DFT results

We ran DFT-HSE06 on Mg_Al–Ca_Al in wurtzite AlN (P63mc) (charge 0, spin 1, about Cs symmetry, nucleus: Ca with 4 N at 2.18 to 2.25 Å, part of the defect, 2.22 Å from the atom with the most spin) (remark: the ground state is unsure) and found that its quadrupole coupling eQVzz/h of ⁴³Ca is 3.85 MHz, its field-gradient asymmetry η is 0.64, its net spin on the atom (in its Voronoi cell) is 0.095 electrons, its net s spin on the atom (in its PAW sphere) is 0.017 electrons, its net p spin on the atom (in its PAW sphere) is 0.022 electrons and its net d spin on the atom (in its PAW sphere) is 0.063 electrons.